Simulation summary

| crystal | symmetry | method | calculated largest gap near E$_{F}$ [eV] | calculated electronic gap between occupied and empty levels [eV] |
|---|---|---|---|---|
| Cd$_{2}$ZnSSe$_{2}$ | P3m1 | DD-r²SCANH | 2.196 | 2.196 |